{"compound": "triclinic PN2F5", "space_group": "P1, #1", "method": "SevenNet-l3i5+D3(BJ) (machine-learned potential)", "remark": "doubtful: it relaxed to a cell whose proportions differ from the given one's by over 8%; without LO-TO splitting", "top optical phonon [cm-1]": 2400}
{"compound": "monoclinic ordered V5In0.5Ga0.5", "space_group": "C2/m, #12", "system": "+2% biaxial strain in the (100) plane, other dimensions held", "method": "PET-OMAD-S (machine-learned potential)", "remark": "without LO-TO splitting", "top optical phonon [cm-1]": 308}
{"compound": "AlRh2NiC", "space_group": "P4/mmm", "method": "MACE-MPA-0 (machine-learned potential)", "remark": "without LO-TO splitting", "top optical phonon [cm-1]": 503}
{"compound": "monoclinic MgPbCdO2ICl", "space_group": "Cm, #8", "method": "PBEsol", "remark": "without LO-TO splitting", "top optical phonon [cm-1]": 523}